Crystal  Case  Functional  Remark  WF [eV]  ΔΦ relative to the unmodified surface [eV]
I/Rh(111) with 1.3 I atoms nm⁻² adsorbed on the originally clean surface  periodic surface cell, 0.75 nm² in area  RPBE//r²SCAN+rVV10  its electronic state is in doubt; r2SCAN+rVV10 missed its lab check on level shifts; r2SCAN+rVV10's magnetism here may be an artefact  4.59  -0.40